Calculated properties

Crystal & Symmetry & Method & Cell volume per atom [A^3/atom] \\
\hline
CsZnAs & #12 & r2SCAN+D3(BJ) & 32.1 \\
HgZn2SSe2 & Imm2 & DFT (PBEsol) & 23.2 \\